We ran PET-OMat-S (machine-learned potential) on orthorhombic AlGa2As2Sb in Imm2 and found that its E_f is -0.3 eV/atom.
When orthorhombic ZrHfLaRbO6 in Amm2 (2 + 2 superlattice) is calculated with PBE, the E_f is -3.2 eV/atom.
When hexagonal CoMnAg2O4 in P-6m2 (2 + 2 superlattice) is calculated with PBEsol, the DOS within ~0.4 eV of EF is 0.325 states/eV per atom, the electron spin polarization in an energy window around EF is -44.84 % and the largest local magnetic moment (spin contribution) is 2.001 Bohr magnetons.
We ran PBE on orthorhombic Mo2WTaAs4 in Pmm2 and found that its E_f is -0.2 eV/atom.
We ran HSE06@PBE on a sheet of MoTe2 (two layers, turned 180°, Te over a hollow) and found that its calculated Eg (direct) is 1.590 eV.
When tetragonal Ca2TeSe in P4/mmm (3 + 3 superlattice) is calculated with PBEsol (remark: doubtful), the me* is 0.34 m0.
When a sheet of MnS2 (two layers, parallel, S over S) is calculated with LDA, the work function Φ is 6.0 eV.
When tetragonal AgNaSe in P4/nmm is calculated with optB88-vdW, the volume per atom is 22 Å^3/atom.